At the r2SCAN on HSE06 geometries level, Li substituting for Mg in magnesium oxide (MgO) (defect charge 0, spin state S = 1/2, local symmetry close to C_4v) (remark: HSE06, which gave the structure, may spread the hole too far) shows a total spin population on the Li atoms of 0.00 electrons, a total spin population on the Mg atoms of -0.03 electrons and a total spin population on the O atoms of 1.03 electrons.